Simulation summary

compound; symmetry; system; functional; remark; result
cubic AlPt₃(311); Pm3̄m; 4.7 Å film; r²SCAN; -; N(E) within ~0.2 eV of EF 0.564 states/eV per atom
ordered In₀.₂₅Ga₀.₇₅Se; -; two-dimensional crystal; GGA-PBEsol; doubtful; ionization potential 5.93 eV
tetragonal AlAgLa₄; P4/mmm; neutral silver-on-lanthanum antisite defect (next to 4 Ag, 1 Al and 9 La), 24-atom cell; HSE03; -; N(E) within ~0.4 eV of EF 0.885 states/eV per atom
cubic In₇Mg; Fm3̄m; substitutional aluminum impurity at the magnesium site, 1 in 4; GGA-PBEsol; -; substitutional energy 0.79 eV